Ba1 F6 Fe1 In1 [P3m1, no. 156] was studied in PBE0, where its largest spin moment on one atom equals 4.250 μB.
Within optB88-vdW, Ca2 Co1 O3 [P-3m1, no. 164] is found to have a largest spin moment on one atom of 2.541 μB.
Co1 Nb1 O3 [R-3, no. 148] was studied in DFT-LDA (remark: not the ground state), where its largest spin moment on one atom equals 1.946 μB.
Within HSE06 hybrid DFT, Cu2 Mn1 Se4 Zr1 [Fmm2, no. 42] is found to have a largest spin moment on one atom of 4.533 μB.
Ga1 In1 Mo2 O8 [Imm2, no. 44] was studied in HISS, where its largest spin moment on one atom equals 0.674 μB.
Cs2NaLiMn2Te4 [C222] was studied in PBEsol+SOC (remark: not the ground state), where its largest spin moment on one atom equals 4.272 μB and its largest orbital moment on one atom, in size equals 0.037 μB.
O8 Si2 Ti1 W1 [Imm2, no. 44] was studied in r²SCAN+rVV10, where its largest spin moment on one atom equals 0.590 μB.
F6 Rh1 Zn1 [R-3, no. 148] (+0.8% biaxial strain in the (0001) plane) was studied in HISS, where its largest spin moment on one atom equals 0.719 μB, its energy relative to the unstrained cell equals 0.178 meV/atom and its mean in-plane stress, positive in tension equals 0.280 GPa.
Within HSE06 hybrid DFT, F6 Fe1 Sc1 [R-3, no. 148] (on the lattice of FeAuF6) is found to have a largest spin moment on one atom of 4.297 μB.
Br6 Cs2 Mn1 Sr1 [P-3m1, no. 164] was studied in MGGAC, where its largest spin moment on one atom equals 4.586 μB.
Within DFT (PBEsol), AgMn2GaSe4 [I-42m] (on the lattice of AgCd2GaSe4) is found to have a largest spin moment on one atom of 4.367 μB.
Cd1 O3 V1 [Cmcm, no. 63] was studied in PBEsol+SOC, where its largest spin moment on one atom equals 0.973 μB and its largest orbital moment on one atom, in size equals 0.025 μB.
Within HSE06 hybrid DFT, Gd1 Mo1 N3 [Cmcm, no. 63] is found to have a largest spin moment on one atom of 6.845 μB.
Mg1 O3 V1 [Cmcm, no. 63] (-2% uniaxial strain along [001]) was studied in r²SCAN+SOC, where its largest spin moment on one atom equals 1.016 μB and its largest orbital moment on one atom, in size equals 0.010 μB.
Within HSE06 hybrid DFT, lithium iron dioxide (LiFeO2) [P2/c, no. 13] is found to have a largest spin moment on one atom of 4.074 μB. Experimentally, LiFeO2 (tetragonal, I41/amd) has an ordered moment of 4.5 μB (for Fe, 77 K).
Within LAK, Br4 Cs2 I2 Mn1 Sr1 [I4/mmm, no. 139] is found to have a largest spin moment on one atom of 4.521 μB.
Within HISS, Gd6TeO12 [R-3] is found to have a largest spin moment on one atom of 6.912 μB.
Within PBEsol+U+SOC, nickel thioindate (NiIn2S4) [C2/m, no. 12] is found to have a largest spin moment on one atom of 1.544 μB and a largest orbital moment on one atom, in size of 0.169 μB.
Ni4 O8 Si1 Sn1 [F-43m, no. 216] (at 8 GPa) was studied in DFT (PBEsol), where its largest spin moment on one atom equals 1.551 μB.
Within HISS, CaMnCr4Se8 [F-43m] (-0.5% uniaxial strain along [111]) is found to have a largest spin moment on one atom of 4.607 μB, an energy relative to the unstrained cell of 0.139 meV/atom and a uniaxial stress, positive in tension of -0.385 GPa.
Ca1 Co2 Zr1 [P4/mmm, no. 123] was studied in PBEsol+SOC, where its largest spin moment on one atom equals 0.471 μB and its largest orbital moment on one atom, in size equals 0.026 μB.
ZrVS4 [P2/m] was studied in HISS, where its largest spin moment on one atom equals 1.117 μB.
Within MS0, Ni2 P2 Sm1 [Fmmm, no. 69] (remark: doubtful: the run may have ended in a false, metastable or unconverged electronic or spin state) is found to have a largest spin moment on one atom of 2.677 μB.
Sc2NbVO7 [Cm] was studied in LAK, where its largest spin moment on one atom equals 1.714 μB.
C4 Cr1 Hf1 Si2 [P3m1, no. 156] (on the lattice of HfTaSi2C4) was studied in vdW-DF-cx, where its largest spin moment on one atom equals 1.956 μB.
Fr2 I5 Mo1 O1 [I4mm, no. 107] was studied in DFT (PBEsol) (remark: not the ground state), where its largest spin moment on one atom equals 0.417 μB.
Within HSE12s, Au1 Co1 Na2 O4 [Cm, no. 8] (+1.5% biaxial strain in the (100) plane) is found to have a largest spin moment on one atom of 1.848 μB, an energy relative to the unstrained cell of 1.984 meV/atom and a mean in-plane stress, positive in tension of 1.460 GPa.
Within SCAN, MnZn2CoSe4 [P-42m] (+1.5% uniaxial strain along [001]) is found to have a largest spin moment on one atom of 4.270 μB.
Within DD-r²SCANH, Cl4 Cs2 F2 Mn1 [I4/mmm, no. 139] is found to have a largest spin moment on one atom of 3.317 μB.
Co1 Mn1 O3 [R3, no. 146] was studied in rVV10+U (remark: doubtful: the result may owe much to the strain of another method's geometry), where its largest spin moment on one atom equals 3.335 μB.
Within WC, In1 O6 Ru1 Sr2 [Fm-3m, no. 225] (on the lattice of Sr2RuAlO6) is found to have a largest spin moment on one atom of 1.367 μB.
Within HSE06 hybrid DFT, Ba2 Cr1 Nb1 O5 S1 [I4mm, no. 107] (remark: not the ground state) is found to have a largest spin moment on one atom of 2.676 μB.